Simulation summary

When Ga2FeSc8 (C2/m) is calculated with DFT-r2SCAN, the elastic constant (C44) is 44.9 GPa, the elastic constant (C55) is 24.8 GPa, the elastic constant (C66) is 45.7 GPa, the elastic constant (C15) is -0.4 GPa, the elastic constant (C25) is 1.6 GPa and the elastic constant (C35) is 3.1 GPa.

We ran DFT-r2SCAN on recoil-free γ-ray resonance absorption by tin-119 in SnPd2Ca (R-3m) and found that its isomer shift against CaSnO3 or SnO2 (Sn) is 1.65 mm/s, its quadrupole splitting (Sn) is -1.77 mm/s, its field gradient Vzz (Sn) is 21.3 ×10²¹ V/m² and its field gradient's asymmetry (Sn) is 0.00.

When Pu3NaK4O12 (C2/m) is calculated with r2SCAN+U, the net magnetic moment is 0.15 μB per atom.

When CdTlRbF4 (I4mm) is calculated with DFT-r2SCAN, the electron density of states mass is 0.61 m_e, the effective density of conduction states at 300 K is 1.2e+19 per cm³, the distance to the next conduction band is 2.62 eV, the hole mass is 2.3 m_e, the hole density of states mass is 7.2 m_e and the effective density of valence states at 300 K is 4.9e+20 per cm³.

We ran r2SCAN+rVV10 on Tl2InPuS4 (P2/m) and found that its sizes of spin moments (with spin-orbit coupling, Pu) is 4.48 μB.

We ran DFT-r2SCAN on PtNi4V5 (P4/mmm) and found that its bulk modulus is 206 GPa.

We ran DFT-r2SCAN on Zr2CP (P63/mmc) and found that its formation energy is -1.24 eV per atom.

We ran DFT-r2SCAN on HfZrCuZn (F-43m) and found that its plasma frequency is 3.33 eV, its rms Fermi velocity is 3.06 ×10⁵ m/s and its resistivity times mean free path is 14.6 ×10⁻¹⁶ Ω m².